Calculated properties

When ordered Cd<sub>0.875</sub>Zn<sub>0.125</sub>Te (space group F-43m) is calculated with r2SCAN and r2SCAN+rVV10, the highest longitudinal-optic (LO) polar mode frequency is 174 cm^-1.
We ran r2SCAN and r2SCAN+rVV10 on MgHg2S3 (space group Cmc21) and found that its highest longitudinal-optic (LO) polar mode frequency is 379 cm^-1.
When MgBaTe<sub>2</sub>O<sub>7</sub> (space group Ama2) is calculated with DFT-r2SCAN, the highest longitudinal-optic (LO) polar mode frequency is 813 cm^-1.
When Gd3NbO7 (space group Pnma) is calculated with r2SCAN and HSE06, the highest longitudinal-optic (LO) polar mode frequency is 874 cm^-1.
When Sr<sub>7</sub>HfB<sub>6</sub>O<sub>18</sub> (space group R-3) is calculated with DFT-r2SCAN, the highest longitudinal-optic (LO) polar mode frequency is 1390 cm^-1.
We ran DFT-r2SCAN on YCuO3 (space group Pbcm) and found that its highest longitudinal-optic (LO) polar mode frequency is 711 cm^-1.
When ordered LiTe<sub>0.5</sub>S<sub>1.5</sub> (space group P2<sub>1</sub>/c) is calculated with DFT-r2SCAN, the highest longitudinal-optic (LO) polar mode frequency is 389 cm^-1.
When 6H-CoBa<sub>3</sub>Sb<sub>2</sub>O<sub>9</sub> is calculated with r2SCAN+U and HSE06, the highest longitudinal-optic (LO) polar mode frequency is 736 cm^-1.
When InSr<sub>3</sub>N<sub>3</sub> (space group P6<sub>3</sub>/m) is calculated with DFT-r2SCAN, the highest longitudinal-optic (LO) polar mode frequency is 569 cm^-1.
When Ni<sub>2</sub>WC<sub>8</sub>N<sub>8</sub> (space group I4/mcm) is calculated with DFT-r2SCAN, the highest longitudinal-optic (LO) polar mode frequency is 2237 cm^-1.
We ran DFT-r2SCAN on HgGa4P4Se (space group R3m) and found that its highest longitudinal-optic (LO) polar mode frequency is 386 cm^-1.
When Ba3MnTa2O9 (space group P-3m1) is calculated with r2SCAN+U and HSE06, the highest longitudinal-optic (LO) polar mode frequency is 816 cm^-1.
When PtRb<sub>2</sub>C<sub>2</sub> (space group P-3m1) is calculated with DFT-r2SCAN, the highest longitudinal-optic (LO) polar mode frequency is 554 cm^-1.
We ran DFT-r2SCAN on V<sub>3</sub>BiSr<sub>2</sub>O<sub>11</sub> (space group P-1) and found that its highest longitudinal-optic (LO) polar mode frequency is 985 cm^-1.
We ran r2SCAN and HSE06 on FeTlS<sub>2</sub> (space group C2/m) and found that its highest longitudinal-optic (LO) polar mode frequency is 397 cm^-1.
We ran r2SCAN and HSE06 on PdLaF<sub>6</sub> (space group P-1) and found that its highest longitudinal-optic (LO) polar mode frequency is 607 cm^-1.
When pyrite-type RuS<sub>2</sub> (space group Pa-3) is calculated with DFT-r2SCAN, the highest longitudinal-optic (LO) polar mode frequency is 405 cm^-1.
We ran DFT-r2SCAN on orthorhombic perovskite GaLaO<sub>3</sub> and found that its highest longitudinal-optic (LO) polar mode frequency is 656 cm^-1.
When InMoO4F (space group C2/m) is calculated with DFT-r2SCAN, the highest longitudinal-optic (LO) polar mode frequency is 1008 cm^-1.
When BeRb<sub>2</sub>F<sub>4</sub> (space group Pnma) is calculated with DFT-r2SCAN, the highest longitudinal-optic (LO) polar mode frequency is 884 cm^-1.
When MoHf<sub>2</sub>Ba<sub>3</sub>O<sub>9</sub> (space group C2/m) is calculated with r2SCAN+U and HSE06, the highest longitudinal-optic (LO) polar mode frequency is 798 cm^-1.
We ran r2SCAN+U and PBEsol+U on Fe<sub>2</sub>GeO<sub>4</sub> (space group I4<sub>1</sub>/a) and found that its highest longitudinal-optic (LO) polar mode frequency is 743 cm^-1.
When ordered Mg<sub>0.4</sub>Hg<sub>0.2</sub>Zn<sub>0.4</sub>Se (space group I-4m2) is calculated with r2SCAN and r2SCAN+rVV10, the highest longitudinal-optic (LO) polar mode frequency is 349 cm^-1.
We ran r2SCAN+U and HSE06 on MoCrBa<sub>2</sub>O<sub>6</sub> (space group I4/mmm) and found that its highest longitudinal-optic (LO) polar mode frequency is 740 cm^-1.
When RhCa<sub>2</sub>SbO<sub>6</sub> (space group P2<sub>1</sub>/c) is calculated with DFT-r2SCAN, the highest longitudinal-optic (LO) polar mode frequency is 701 cm^-1.
When ZnBaB<sub>2</sub>O<sub>5</sub> (space group C2) is calculated with DFT-r2SCAN, the highest longitudinal-optic (LO) polar mode frequency is 1472 cm^-1.
When AgLaTe<sub>2</sub> (space group P2<sub>1</sub>/c) is calculated with r2SCAN and r2SCAN+rVV10, the highest longitudinal-optic (LO) polar mode frequency is 161 cm^-1.
We ran DFT-r2SCAN on La<sub>3</sub>BO<sub>3</sub>S<sub>3</sub> (space group P-1) and found that its highest longitudinal-optic (LO) polar mode frequency is 1312 cm^-1.
We ran DFT-r2SCAN on ZnGeO<sub>3</sub> ilmenite and found that its highest longitudinal-optic (LO) polar mode frequency is 709 cm^-1.
We ran r2SCAN+U and HSE06 on VLa<sub>2</sub>CaO<sub>6</sub> (space group P2<sub>1</sub>/c) and found that its highest longitudinal-optic (LO) polar mode frequency is 691 cm^-1.
We ran DFT-r2SCAN on BiBa<sub>2</sub>SbO<sub>6</sub> (space group C2/m) and found that its highest longitudinal-optic (LO) polar mode frequency is 650 cm^-1.
When Co<sub>3</sub>Ag<sub>2</sub>F<sub>8</sub> (space group C2/m) is calculated with r2SCAN+U and HSE06, the highest longitudinal-optic (LO) polar mode frequency is 480 cm^-1.